Calculations on Y2Se3 (space group C2/m) with DFT (PBEsol) yield a bulk modulus of 44 GPa.

Calculations on GaBiO2S (space group P4mm) with HSE06 hybrid DFT yield a calculated electronic band gap of 2.4 eV.

With HSEsol, we obtain for ordered Al0.5In0.5P0.25As0.25Sb0.5 (space group Fmm2) (+1% uniaxial strain along [100]) (remark: without LO-TO splitting) a highest phonon wavenumber at q = 0 (without LO–TO splitting) of 369 1/cm.

With HSE06 hybrid DFT, we obtain for SnZn2Te3Se (space group Cm) a calculated electronic band gap of 0.6 eV.

With SevenNet-0+D3(BJ) (machine-learned potential), we obtain for Zn2HgCd3Te6 (space group P3m1) an atomic volume of 32 Å3/atom.

Calculations on SnInAuPd2 (space group P3m1) with MACE-MPA-0 (machine-learned potential) yield a ΔE_f of -0.4 eV/atom.

Calculations on ZnNiV2Ti2 (space group I-4m2) with r2SCAN meta-GGA yield a density of states within about 0.4 eV of the Fermi energy of 1.057 states/eV per atom and a frequency of the highest optical mode at Γ in the computed cell of 305.4 1/cm.

Calculations on HfZrS3Te (space group Cm) with r2SCAN+SOC (remark: doubtful: the gap is so narrow that the bands may be crossed or inverted) yield a calculated electronic band gap of 0.1 eV.

Calculations on NbAs2 (space group C2/m) (-1.5% biaxial strain in the (100) plane) with PET-OMat-S (machine-learned potential) yield an elastic strain energy of 5.249 meV per atom and an average of the two in-plane principal stresses (tension taken as positive) of -3.139 GPa.

With PET-OMAD-S (machine-learned potential), we obtain for AuMgBa (space group P-6m2) (remark: without LO-TO splitting) a highest phonon wavenumber at q = 0 (without LO–TO splitting) of 224 1/cm.

Calculations on BiCaS2Br (space group C2/m) with PET-MAD-S 1.6+D3(BJ) (machine-learned potential) yield a Hill-averaged shear modulus G_H of 19.44 GPa, a Young's modulus (Voigt–Reuss–Hill average) of 48.84 GPa, a ν_H of 0.256, a longitudinal sound velocity v_l (polycrystalline) of 3.498 km/s, a transverse elastic wave velocity in the polycrystal of 2.003 km/s and a Debye temperature Θ_D from the average sound velocity of 221.0 K.

Calculations on Pt5Cu (space group P4/mmm) (on the lattice of Au5Cu) with r2SCAN meta-GGA yield a ρ_0 × λ (∥ c) of 12.69 10⁻¹⁶ Ω m².

With r2SCAN meta-GGA, we obtain for ordered In0.5Ga0.5Sb0.5As0.5 (space group Pmc21) a crystallographic density D_x of 5.527 g/cm³, an avg. NN distance r_NN of 2.586 angstrom, an a-axis lattice constant of 4.286 angstrom, a cell parameter along the b axis of 7.489 angstrom, a unit cell dimension c of 7.137 angstrom and an average distance from the Sb site to its 4 nearest neighbors of 2.720 angstrom.

With r2SCAN meta-GGA, we obtain for ordered In0.2Ga0.8As (space group R3m) (remark: without LO-TO splitting) a highest phonon wavenumber at q = 0 (without LO–TO splitting) of 275 1/cm.

Calculations on Pb2SnCGe2 (space group I-4m2) (+5.4% shear strain between [001] and [110]) with r2SCAN+rVV10 yield a density of states within about 0.2 eV of the Fermi energy of 0.234 states/eV per atom, an elastic strain energy of 8.485 meV per atom and a shear stress τ of 1.929 GPa.

Calculations on BiBa4TeSBr (space group I-4m2) with rVV10 yield a ΔE_f of -1.8 eV/atom.

With HISS+SOC, we obtain for CoTiSb (space group P4/nmm) an atomic volume of 16 Å3/atom.

Calculations on delafossite AgInO2 (space group R-3m) (-2.4% uniaxial strain along [1-100]) with DFT (PBEsol) yield a minimum optical phonon frequency ω_min at the Γ point (imaginary modes negative) of 82.42 1/cm.

Calculations on AlCd2PN4 (space group Pmn21) with DFT (PBEsol) yield a ΔE_f of -0.5 eV/atom.

Calculations on Zn2Rh3Sb (space group P-3m1) with DFT-LDA yield a ΔE_f of -0.4 eV/atom.

Calculations on Ga2IrSc (space group Cmcm) (+1.5% uniaxial strain along [010]) with vdW-DF2 yield a calculated electronic band gap of 0.0 eV.

With DFT (PBEsol), we obtain for Rh2Ni (space group I4/mmm) a ΔE_f of 0.0 eV/atom.

With DFT (PBEsol), we obtain for Sc3N2 (space group R-3m) a Drude plasma energy ħω_p averaged over directions of 3.101 eV, an intraband plasma energy for polarisation parallel to the basal plane of 3.614 eV, a ħω_p,c of 1.650 eV, an orientation-averaged ρλ product of 16.05 10⁻¹⁶ Ω m², a product of resistivity and electron mean free path in the ab plane of 11.77 10⁻¹⁶ Ω m² and a ρ_0 × λ (∥ c) of 58.87 10⁻¹⁶ Ω m².

Calculations on ordered In0.5Ga0.5S0.75Se0.25 (space group R3m) (-1% biaxial strain in the (0001) plane) with HSE06+D3(BJ) (remark: without LO-TO splitting) yield a highest phonon wavenumber at q = 0 (without LO–TO splitting) of 342 1/cm.

Calculations on TiNbMoP3 (space group R3) with PET-MAD-S 1.6 (machine-learned potential) yield a bulk modulus of 164 GPa.

Calculations on ZrTi3N4 (space group I4/mmm) with SG4 yield a density of states within about 0.2 eV of the Fermi energy of 0.420 states/eV per atom.

With TPSSh, we obtain for AlRhTiMg (space group F-43m) (on the lattice of MgTiRhGa) a calculated lowest direct band-gap energy E_dir of 1.828 eV.

Calculations on CuNiSb2 (space group P-3m1) (-2% biaxial strain in the (11-20) plane) with DFT (PBEsol) (remark: without LO-TO splitting) yield a highest phonon wavenumber at q = 0 (without LO–TO splitting) of 267 1/cm.

Calculations on Al2BaSe2Te2 (space group Cccm) (-1% uniaxial strain along [100]) with DD-r2SCANH+SOC yield a calculated electronic band gap of 3.4 eV.

Calculations on Cu4Ni (space group I4/m) (on the lattice of PdCu4) with HSE06 hybrid DFT yield a calculated electronic band gap of 0.0 eV. In experiments on unstrained Cu0.8Ni0.2 (alloy), the band gap is 0 eV (metallic, no gap).

With r2SCAN meta-GGA, we obtain for ZnRu4La2Ge3 (space group P-4m2) a density of states within about 0.2 eV of the Fermi energy of 0.432 states/eV per atom.

Calculations on MoHf2N3 (space group Immm) with r2SCAN meta-GGA yield a crystallographic density D_x of 12.28 g/cm³, an avg. NN distance r_NN of 2.208 angstrom, an a-axis lattice constant of 3.140 angstrom, a cell parameter along the b axis of 4.471 angstrom, a unit cell dimension c of 9.537 angstrom and an average distance from the Mo site to its 6 nearest neighbors of 2.271 angstrom.